compound	case	functional	remark	result
NiSi(010) (clean surface, Pnma indexing, b = shortest axis)	C atom (bonded to H and 2 C, and to Si of the surface) of intact adsorbed Ru(EtCp)2, coverage 0.44 per nm²	RPBE ΔSCF on r2SCAN+rVV10 geometries	not checked against measurements; the thin slab distorts; the surface is metastable, as it has a lower form; partly dissociated, with a bond stretched by over 18%	C 1s core-level shift (CLS), vacuum-aligned by adding the adsorbate-free surface's work function, referenced to C bonded to H, 2 C and Ru in an isolated Ru(EtCp)2 molecule (heavy-neighbour distances 1.43, 1.43 and 2.18 Å) -0.95 eV
H elimination from adsorbed SiH3CH3 to adsorbed SiH2CH3 on Si-terminated PtSi(011) (lattice axes b < a < c) carrying 7.6 F/nm²	1.58 nm² cell	r2SCAN+rVV10//rev-vdW-DF2	the same calculation in rev-vdW-DF2 missed its lab check on clean surfaces' barriers; the surface itself rearranges; the layer rearranges into a lower form than its reference; an adsorbed state may be short-lived; the layer has a lower arrangement that the search missed; the saddle has no imaginary mode on a rigid slab; counts from the reactant's rearranged layer; the top may be too high, as its layer is in a higher form than the reactant's; may include a further rebuilding of the surface	transition-state energy relative to the separately adsorbed products 0.81 eV